crystal & system & theory & D(E) averaged from about 0.2 eV below to about 0.2 eV above E$_{F}$ [states/eV per atom] \\
\hline
PdZn & (101)-oriented slab, thickness t ≈ 9 Å & DFT (PBE) & 0.326 \\